Within r²SCAN, MgPt5 (Cmmm) (+1.5% uniaxial strain along [100], other dimensions held) is found to have a mean distance to the nearest neighbour of 2.755 Å, a shortest distance from Pt to its first shell of neighbours of 2.733 Å and a longest distance from Pt to its first shell of neighbours of 2.906 Å.

InNiO₂ (C2/m, no. 12) was studied in PBEsol, where its volume equals 12 Å³ per atom.